| formula | space group | method | remark | result |
|---|---|---|---|---|
| triclinic Be2SiGeP3Sb | P1 | HSE06 | - | average nearest-neighbor distance around Si (CN = 4) 2.338 Å |
| orthorhombic RbKPdBr4 | Pmmm | PET-OMAD-S+D3(BJ) (machine-learned potential) | without LO-TO splitting | top zone-centre optical mode 259 cm-1 |